DFT results

When cubic AuLaNi4 (#216) is calculated with r²SCAN, the CIELAB lightness is 82, the CIELAB a* is -1, the b* is 6 and the C* is 6.

When tetragonal Ru2ScV (#123) is calculated with r²SCAN, the CIELAB lightness is 85, the CIELAB a* is -2, the b* is 3 and the C* is 3.

We ran r²SCAN on TiPd6Cu5 (Cmmm) and found that its CIELAB lightness is 85, its CIELAB a* is -2, its b* is 2 and its C* is 3.

When hexagonal FePd5 (#189) is calculated with r²SCAN, the CIELAB lightness is 84, the CIELAB a* is 0.00, the b* is 1 and the C* is 1.